First-principles data

monoclinic hafnia [P2_1/c], Si incorporated on the Hf sublattice, uncharged defect, silicon relaxed away from the ideal site by r²SCAN → Si off-centering distance d_off 0.51 Å
ZnInGaO4 (indium gallium zinc oxide) [R3m], Si incorporated on the In sublattice, ordered structure, +1 charge state by r²SCAN → Si off-centering distance d_off 0.01 Å